Calculated properties

compound	symmetry	case	functional	calculated bandgap energy [eV]	experiment
silver aluminum telluride	No. 156	-	LAK	0.44	AgAlTe2 (chalcopyrite, I-42d): band gap 2.27 eV (direct)
YInSSe	No. 160	-	HSE	1.19	-
MgCdPd$_3$Si	No. 160	uniaxially strained by -0.8% along [1$\bar{1}$00]	HSE	0.00	-
ordered RbNa$_{0.5}$Li$_{0.5}$ZnSe$_2$	No. 21	-	GW (G₀W₀@PBEsol)	2.76	-